DFT results

Calculations on an O vacancy near the interface of SiO2 on the polar faces of 4H-SiC (interface 2, 4H-SiC (000-1) (C face)/amorphous SiO2, d = 2.5 Å into the SiO2, site bonded to 2 Si atoms) with r²SCAN (remark: one site in one model; one charge is only metastable; the same calculation in HSE06 missed its lab check) yield a thermodynamic transition level ε(+2/0) relative to the 4H-SiC valence band maximum of -0.05 eV, a thermodynamic transition level ε(+1/0) relative to the 4H-SiC valence band maximum of -0.44 eV, a thermodynamic transition level ε(0/-1) relative to the 4H-SiC valence band maximum of 3.20 eV and a thermodynamic transition level ε(-1/-2) relative to the 4H-SiC valence band maximum of 3.65 eV.